First-principles data

At the r²SCAN+rVV10 level, BaAc5Sb2Te3S (#123) shows an elastic shear modulus of 28 GPa and a tensile modulus of 72 GPa.

According to DFT (r2SCAN), WP (tungsten phosphide) (#187) has a magnetization M of 0.00 Bohr magnetons per atom.